DFT results

Na4SeS [P4/mmm] was studied in HSE06, where its theoretical band gap equals 3.23 eV. Within HISS+SOC, Ga3B2P5 [R3m] is found to have a theoretical band gap of 1.62 eV.